Calculated properties

WC predicts that ordered SrSi₀.₅Ge₀.₅O₃ (P4/mmm, No. 123) (superlattice with a 1 + 1 repeat) has a mh* (harmonic average over directions) of 0.897 mₑ.
DFT (PBEsol) predicts that Ga₂VPO₈ (P4̄, No. 81) (superlattice with a 1 + 1 repeat) (remark: doubtful) has a mh* (harmonic average over directions) of 6.293 mₑ.
SCAN gives SrPbH₂O₂ClBr (P3m1, No. 156) (superlattice with a 1 + 1 repeat) a mh* (harmonic average over directions) of 1.802 mₑ and a median optical excitation energy of 7.827 eV.
DFT-LDA predicts that InHS (P-1) has a mh* (harmonic average over directions) of 1.972 mₑ.
DFT (PBEsol) predicts that AlGaS₂Te (Imm2, No. 44) (superlattice with a 1 + 1 repeat) (remark: doubtful: two programs disagree under PBEsol) has a mh* (harmonic average over directions) of 0.625 mₑ.
r2SCAN meta-GGA gives PbMgSeTe (P6₃mc, No. 186) a mh* (harmonic average over directions) of 0.587 mₑ.
r2SCAN meta-GGA predicts that CaMgPb2P4 (I-4) (3 + 3 superlattice) has a mh* (harmonic average over directions) of 0.442 mₑ.
HSE06 hybrid DFT gives LaCl₂I (P2₁/m, No. 11) (remark: doubtful) a mh* (harmonic average over directions) of 1.731 mₑ.
HSE06 hybrid DFT gives ZnSiSb2 (I-42d) a mh* (harmonic average over directions) of 0.148 mₑ.
mBJ gives CsAgCdSe2 (I-4m2) (remark: doubtful) a mh* (harmonic average over directions) of 0.849 mₑ.
optPBE-vdW predicts that ordered SnZn₀.₅Cd₀.₅Te₂ (P3m1, No. 156) (superlattice with a 1 + 1 repeat) has a mh* (harmonic average over directions) of 0.908 mₑ and a highest zone-center phonon frequency of the computed cell of 174.9 cm⁻¹.
r2SCAN meta-GGA gives Ag2InGaO4 (P2/c) (2 + 2 superlattice) (remark: doubtful) a mh* (harmonic average over directions) of 0.770 mₑ.
r2SCAN meta-GGA gives ordered PtSn₀.₅Ge₀.₅O (Pc, No. 7) (superlattice with a 1 + 1 repeat) (remark: doubtful) a mh* (harmonic average over directions) of 0.950 mₑ.
DFT (PBEsol) predicts that KNaIn2As2 (Cm) (1 + 1 superlattice) (remark: doubtful: the gap is so narrow that the bands may be inverted) has a mh* (harmonic average over directions) of 0.600 mₑ.
r2SCAN meta-GGA gives Ca2Pb4Te3Se3 (Pmmn) (2 + 2 superlattice) a mh* (harmonic average over directions) of 0.206 mₑ.
AM05 gives SrO2 (C2/c) a mh* (harmonic average over directions) of 1.624 mₑ.